Calculated properties

## In4AuNi3 (#229)
HSE12 results
calculated band gap: 0.0 eV

## ordered Ta0.5Nb0.5Ru2Rh (#123)
WC results
density of states within about 0.2 eV of the Fermi level: 0.959 states/eV per atom

## Al4AsSbBi2 (P2/m), at 0.5 GPa
DFT-LDA results
density of states within about 0.2 eV of the Fermi level: 0.436 states/eV per atom

## RhCoO4 (#10)
HISS results
net moment: 0.3 μB/atom

## Cd2SeTe (P3m1)
rMS-RPBEl results
calculated smallest direct gap: 0.493 eV

## SnCuIrHf (#119)
HSE06 hybrid DFT results
calculated band gap: 0.6 eV

## SrPt3Al2 (P6/mmm)
rev-vdW-DF2 results
energy of formation: -1.0 eV/atom

## ZnZr2Mg2 (#139)
GGA-PBEsol results
bulk modulus: 71 GPa

## ordered AgZn0.5Cd0.5 (#119), lattice parameters set to Ag2ZnIn values
r2SCAN meta-GGA results
calculated band gap: 0.0 eV

## ordered TlOCl0.5I0.5 (#25), (001)-plane biaxial strain: +1.2%
HSE06+D3(BJ) results
volume: 23 Å³/atom

## Rh6Sc2B (#225)
DFT-LDA results
calculated band gap: 0.0 eV

## BaLa2Pt (R3m)
MACE-MPA-0 (machine-learned potential) results
volume: 41 Å³/atom

## Cd2Cu2MgSr (#164)
GGA-PBEsol results
remark: without LO-TO splitting
top optical phonon: 214 cm-1

## Heusler AlCo2Ta, (001)-plane biaxial strain: -0.75%
HSE06 hybrid DFT results
net moment: 0.5 μB/atom
measured: unstrained AlCo2Ta (L2_1, Fm-3m): saturation moment per atom = 0.375 μB

## GaZn2Nb (#123)
rMS-RPBEl results
density of states within about 0.2 eV of the Fermi level: 0.212 states/eV per atom
mean Fermi velocity: 7.527 10⁵ m/s

## VZrTi2Ge2 (#115)
HSE12s+SOC results
calculated band gap: 0.0 eV

## Al4Nb2Sc (#139)
r2SCAN meta-GGA results
energy of formation: -0.4 eV/atom

## ZnBe3S2Se2 (#160), (0001)-plane biaxial strain: -3%
GGA-PBEsol results
lowest optical phonon at the zone centre (negative if imaginary): 57.36 cm⁻¹
mean electronic relative permittivity: 6.148
long-wavelength refractive index (mean over directions): 2.480
birefringence (extraordinary less ordinary index): 0.056

## ScLuN2 (#12)
HSE06 hybrid DFT results
calculated smallest direct gap: 1.427 eV

## Mg2V2O7 (P-1), -2% biaxial strain in the (010) plane
HSE06 hybrid DFT results
calculated band gap: 4.3 eV

## ordered Zn0.25Cd0.75Se0.25Te0.75 (#25)
evGW0@r2SCAN results
calculated smallest direct gap: 1.650 eV

## FeRuSrB2 (#119)
GGA-PBEsol results
remark: without LO-TO splitting
top optical phonon: 663 cm-1

## PbSi4C5 (I-4m2)
r2SCAN meta-GGA results
energy of formation: 0.1 eV/atom

## chalcopyrite copper gallium sulfide
GGA-PBEsol results
energy of formation: -0.6 eV/atom